Computed values

| compound | case | method | remark | result |
|---|---|---|---|---|
| Ca-doped, O-deficient tetragonal HfO2 (P42/nmc) with Ca on 6.25% of cation sites and compensating vacancies on 3.12% of O sites | εxx = εyy = +2% referred to the polar phase's (111) plane, this phase's own lowest-energy orientation, one SQS realization, Hf30Ca2O62 | DFT (LDA) | not checked against measurements; the tetragonal cell is distorted, and is tetragonal only on average | short lattice constant of the pseudocubic cell 5.044 angstrom; pseudocubic lattice parameter bpc, with apc ≤ bpc ≤ cpc 5.096 angstrom; longest pseudocubic lattice constant 5.104 angstrom |
| the first intermediate in the aqueous oxidation of the Ge-Si bond of GeH(SiH3)F-SiH3 (a cluster model of SiGe) by HO2⁻ | 3 further explicit waters, etchant at 1 mol/L, multistep oxidation; at this point: adduct | B3LYP-D4/C-PCM | - | Ge–Si distance to the leaving group 2.394 angstrom; interatomic distance between Ge and O in the new bond 2.324 angstrom; entering group–reaction centre–leaving group bond angle 87 degrees |